First-principles data

Task: estimate the DFT-LDA result for a film, in (100) orientation, of NiSi (about 10 Å thick).
Answer: length of lattice vector a 3.354 angstrom, cell length b 5.472 angstrom, mean nearest-neighbour (NN) spacing 2.247 angstrom and height difference Δz between the highest and lowest atoms 9.154 angstrom

Task: estimate the DFT (PBE) result for a neutral Cu interstitial in rutile-type CaBr2 (P42/mnm) (24-atom cell, Br-rich) (remark: doubtful: it includes the strain energy of another functional's geometry).
Answer: E_f 3.2 eV